DFT results

Formula  Method  Remark  Reaction energy with each species adsorbed separately [eV]
decomposition of surface-bound CH₃CH₂C(O)CHCHCHCH to surface-bound CH₃CH₂C(O)CHCHCHC and hydrogen adatom on Ru(0001)  rev-vdW-DF2  not checked against measurements  -0.33